According to optB86b-vdW on r2SCAN geometries, yttrium replacing titanium (Y_Ti) in Ti2N (dititanium nitride) [No. 136] (rich limits set by the pure elements or spontaneous vacancies, ignoring other compounds) (remark: not checked against measurements) has a defect formation energy of dissolved Y, Ti-rich chemical potentials, bulk Y reference of 1.88 eV and a defect formation energy of dissolved Y, N-rich chemical potentials, bulk Y reference of -0.30 eV. According to rev-vdW-DF2, Zr(CH3)I3 on the Al-terminated (110) surface of D0₂₃ ZrAl3 (remark: this method missed its lab check) has an E_f (vs. Zr(s), CH4(g), HI(g), H2(g)) of -5.83 eV.